Within r2SCAN+rVV10, tetragonal SnMnSr (space group No. 129) is found to have a density of 5.24 g/cm³, an energy above competing phases of -7 meV/atom, a cohesive energy of 3.51 eV/atom and a states at Fermi level of 0.00 per eV per atom.